amorphous multicomponent oxide with In, Ga and Zn cations in a mole ratio of 3:2:1, H atom (of a hydroxyl; nearest O at 1.002 and 1.71 Å; its O has In at 2.20 Å (which has 6 O), In at 2.21 Å (5 O)) at interstitial H (charge +1; as a hydroxyl; nearest metals In at 2.4 Å, In at 2.6 Å, Ga at 3.0 Å, In at 3.1 Å and In at 3.3 Å) by DFT-r2SCAN (remark: such values missed their lab check, which had only other elements; a learned potential made the glass) -> ²H quadrupole coupling constant C_Q 0.191 MHz, electric-field-gradient (EFG) asymmetry η 0.12
acid dissociation [Cr(CH3N5)(OH)(H2O)4]²⁺ ⇌ [Cr(CH3N5)(OH)2(H2O)3]⁺ + H⁺ in water, ligand, in any protonation state: 5-aminotetrazolate by r2SCAN-D4/SMD//B3LYP-D4 with 12 explicit outer waters (remark: the same calculation in ωB97M-V/SMD missed its lab check; the method's mean absolute error on like measurements is 2.6 log units) -> acid dissociation exponent at 25 °C 4.3
Zn/W co-doped zinc-blende GaN (25% Zn and 8.33% W, as fractions of cation sites), fully relaxed, single Ga32Zn12W4N48 SQS by DFT-r2SCAN (remark: the same calculation in HSE06 missed its lab check) -> computed band gap (counting any defect levels) 1.1 eV
SiCl4 adsorbate on the Co/Si-terminated CoSi(100) slab with a pre-existing Si adlayer of 13.7 atoms nm⁻², 1.17 nm² surface supercell by rev-vdW-DF2 (remark: this method missed its lab check on clean surfaces) -> binding energy to the surface (negative if bound) -0.44 eV
HCp adsorbed on the iridium (100) surface by detailed balance with unit sticking on RPBE//rev-vdW-DF2 (remark: the same calculation in rev-vdW-DF2 missed its lab check on binding energies) -> log10(k_des/s⁻¹) at 200 °C 2.1, log10(k_des/s⁻¹) at 300 °C 5.0, log10(k_des/s⁻¹) at 400 °C 7.0
the aqueous cleavage of the Si-O bond of Si(NH2)3-OSiH3 (a cluster model of silicon oxynitride) by H2PO4⁻, 3 further explicit waters, etchant at 1 mol/L, associative path by PBE0-D3(BJ)/SMD//B3LYP-D4 (remark: this method missed its lab check) -> G(TS4) − G(separated reactants) for Si–O bond formation at 25 °C 21.2 kJ/mol, ΔG_IM4 relative to the sum of the isolated reactants (adduct, T = 25 °C) -75.3 kJ/mol, G_rel (TS5, H transfer, 25 °C, zero at separated reactants) -5.1 kJ/mol, ΔG of the fifth intermediate (adduct) vs. separated reactants at 25 °C -31.7 kJ/mol, Gibbs energy of the sixth transition state relative to the separated reactants (Si-O breaks and H transfer, 25 °C) 18.4 kJ/mol, ΔG of the product complex vs. separated reactants (25 °C) -44.2 kJ/mol
antiferroelectric orthorhombic (Pbca) HfO2 doped with nitrogen at 3.12% of the anion sites and compensated by vacancies at 1.56% of the oxygen sites, in-plane lattice fixed to that of the (111)-oriented polar phase under +2% biaxial strain, own lowest-energy orientation, Hf32O61N2 supercell by HSE06 on r2SCAN+rVV10 geometries (remark: not checked against measurements) -> computed band gap (counting any defect levels) 4.8 eV
the gas-phase dissociation Te(NH2)(NHtBu)⁺ → Te(NHtBu) + NH2⁺ by ωB97M-V//ωB97X-D3(BJ) (remark: not checked against measurements; the ion is at best metastable) -> energy change on dissociation at 0 K 6.09 eV
hexagonal gallium(III) nitride, N self-interstitial next to a Sc substitutional on Ga, most favourable atomic arrangement for each defect charge by DFT-HSE06 (remark: not checked against measurements) -> defect level E(0/-1) − Ev, hydrostatic strain with ΔV/V₀ = -1.5% 2.399 eV, defect level E(0/-1) − Ev, hydrostatic strain with ΔV/V₀ = +1.5% 2.373 eV, defect level E(0/-1) − Ev, (001) biaxial strain of +2% 2.224 eV, (0/-1) charge transition level above the VBM at -1% strain under uniaxial stress along [100], most favorable defect orientation 2.363 eV, (0/-1) charge transition level above the VBM at +1% strain under uniaxial stress along [100], most favorable defect orientation 2.313 eV
solid Cu(C5H2F7N2)2 (C5H2F7N2 has SMILES N=C(C(F)=C([NH-])C(F)(F)F)C(F)(F)F), molecular crystal, space group P42/n, Z = 4 in the primitive cell by rev-vdW-DF2 (remark: this method missed its lab check on differences between like compounds; probably too high, as the crystal has no thermal expansion or disorder) -> entropy change on sublimation at 298 K and 1 bar 218 J/(mol K)
hexagonal La2O3 in P-3m1, Sr on La's site next to interstitial H, charge -1, spin 1/2, about Cs symmetry, nucleus: O with 4 La at 2.34 to 2.45 Å and 1 H at 2.50 Å, 2.5 Å from the atom with the most spin, mean of 3 alike by DFT-HSE06 (remark: this charge is never the stable one) -> ¹⁷O principal hyperfine coupling constant (smallest in magnitude) -1.90 MHz, intermediate-magnitude principal value of the ¹⁷O hyperfine tensor -1.98 MHz, ¹⁷O principal hyperfine coupling constant (largest in magnitude) -27.8 MHz, core correction A1c to the ¹⁷O Fermi-contact hyperfine coupling 7.31 MHz
amorphous In-Ga-Zn oxide (In:Ga:Zn = 1:1:4), O atom (neighbours Zn at 1.93 Å (which has 4 O), Zn at 1.97 Å (4 O), Zn at 2.01 Å (5 O), Zn at 2.01 Å (4 O)), defect-free, quenched sample 5, 1 eV broadening, energy scale calibrated to ZnO's measured peak by LAK with a full core hole on r2SCAN geometries (remark: not checked against measurements; a learned potential made the glass) -> O K-edge XAS peak cross-section (1st of 3 peaks) 0.73 Mb, O K-edge XANES peak height (absolute cross section, 2nd of 3 peaks) 0.75 Mb, peak absorption cross section σ_peak at the oxygen K edge (3rd peak out of 3) 0.77 Mb